DFT results

## amorphous SiO2 with 4.1 OH per nm², bis(cyclopentadienyl)ruthenium adsorbed on a full inhibitor layer of bis(dimethylamino)dimethylsilane (bound by SiMe2(NMe2)2 + H* → SiC4H12N* + C2H7N; 2.1 per nm²), less one molecule per cell,, 1.45 nm² cell
transition-state theory on HSE06-D3(BJ)//r2SCAN+rVV10 results
remark: not checked against measurements; one patch of a glass that a learned potential made; the reference layer relaxed to a lower form; the slab has a lower form; with estimated vibrations
Arrhenius activation energy of molecular desorption (250 °C): 0.69 eV
log10 of the rate constant of molecular desorption in s⁻¹ (150 °C): 8.0
log10 of the rate constant of molecular desorption in s⁻¹ (250 °C): 9.6
log10 of the rate constant of molecular desorption in s⁻¹ (350 °C): 10.7